Calculated properties

| Compound | Space group | System | Method | Remark | Result |
|---|---|---|---|---|---|
| isolated Rh atom dissolved in a-SiOC (9% C, no H) | - | q = +3, average of the lowest-energy sites of the cells | DFT (r2SCAN) | this method missed its lab check; the glass is a bond-switching model | shortest Rh–X distance (X = any atom) 1.97 Å |
| Si | Fd-3m, no. 227 | substitutional Rh on the Si site at the 90° Shockley partial dislocation, Burgers vector 1/6⟨112⟩, line along ⟨110⟩, glide plane (111), core structure: glide set, with the single-period reconstruction, one defect per 15.4 Å of line | DFT (r2SCAN) | - | dNN(Rh), bulk, q = +1 2.33 Å; Löwdin charge of Rh in the bulk, charge state +1 0.17 e |
| an extra Rh atom in amorphous Nb2O5 | - | charge +1, mean over cells' lowest sites | DFT (r2SCAN) | this method missed its lab check; a learned potential made the glass | shortest Rh–X distance (X = any atom) 1.99 Å |